DFT results

## water-solvated [BF₂(OH)(H₂O)] complex, tetrahedral coordination, spin singlet
ωB97M-V/SMD//B3LYP-D4 with no outer waters results
min. B-F Wiberg bond order (WBO): 0.74
greatest Wiberg index W(B–F): 0.75
B–OH Wiberg bond index: 0.90
WBI(B–OH₂): 0.50